RPBE on r²SCAN geometries run on copper vacancy in amorphous Cu50Zr50, mean across local environments, one per site (remark: not checked against measurements; a learned potential made the glass; sites were chosen for an easy hop of the host's atom) finished: Cu–vacancy exchange barrier for a neighbouring Cu atom = 0.75 eV